C6H6* → cyclo[CCHCHCHCHCH]* + H* on the Ir(100) surface; harmonic transition-state theory on rev-vdW-DF2 (remark: this method missed its lab check on barriers); log₁₀ of the forward rate constant k_f (s⁻¹) at 200 °C: -0.1; log₁₀ of the forward rate constant k_f (s⁻¹) at 300 °C: 2.1; log₁₀ of the forward rate constant k_f (s⁻¹) at 400 °C: 3.7; log₁₀(k_−1/s⁻¹), reverse step, per site with θ = 1 for each reacting adsorbate, T = 300 °C: 6.8; log10 of the reaction probability per incident gas molecule at 300 °C: 0.0
the reaction HCOOH* → COOH* + H* on Rh(211) precovered with 1.7 (MeCp) per nm², 1.78 nm² cell; harmonic transition-state theory on optB88-vdW//rev-vdW-DF2 (remark: the same calculation in rev-vdW-DF2 missed its lab check on clean surfaces' barriers; the layer has a lower arrangement that the search missed; no saddle, as the path falls straight to the products); log₁₀ of the forward rate constant k_f (s⁻¹) at 200 °C: 11.6; log₁₀ of the forward rate constant k_f (s⁻¹) at 300 °C: 11.7; log₁₀ of the forward rate constant k_f (s⁻¹) at 400 °C: 11.8; log₁₀(k_−1/s⁻¹), reverse step, per site with θ = 1 for each reacting adsorbate, T = 300 °C: 5.4
decomposition of adsorbed HCOOH to adsorbed HCO and adsorbed OH on Ru(0001) with 9.8 preadsorbed O atoms per nm², 1.02 nm² cell; harmonic transition-state theory on optB88-vdW//rev-vdW-DF2 (remark: the same calculation in rev-vdW-DF2 missed its lab check on clean surfaces' barriers; the barrier may be too high, as the path starts above the reactants' lowest state; the layer rearranges into a higher form than its reference, and a lower one may exist); log₁₀ of the forward rate constant k_f (s⁻¹) at 200 °C: 3.3; log₁₀ of the forward rate constant k_f (s⁻¹) at 300 °C: 4.8; log₁₀ of the forward rate constant k_f (s⁻¹) at 400 °C: 5.9; log₁₀(k_−1/s⁻¹), reverse step, per site with θ = 1 for each reacting adsorbate, T = 300 °C: 10.4
reaction MoH2Cp2* → MoHCp2* + H* on Mo(110) precovered with 11.4 H per nm², 1.75 nm² cell; harmonic transition-state theory on optB88-vdW//rev-vdW-DF2 (remark: the same calculation in rev-vdW-DF2 missed its lab check on clean surfaces' barriers; an adsorbate's ring lies on the surface, and has nearly left its metal; an adsorbed state may be short-lived; may be too fast, as any rise to the separated fragments isn't counted); log₁₀ of the forward rate constant k_f (s⁻¹) at 200 °C: 12.1; log₁₀ of the forward rate constant k_f (s⁻¹) at 300 °C: 12.3; log₁₀ of the forward rate constant k_f (s⁻¹) at 400 °C: 12.4